Calculated properties

4H-silicon carbide (No. 186), interstitial Au atom, 4H, q = +1 by r2SCAN meta-GGA (remark: its structure depends on the supercell's size) -> d(Au–C) to the closest C atom 1.94 Å, distance between Au and its 2nd closest neighboring C atom 2.05 Å, d(Au–Si) to the closest Si atom 2.13 Å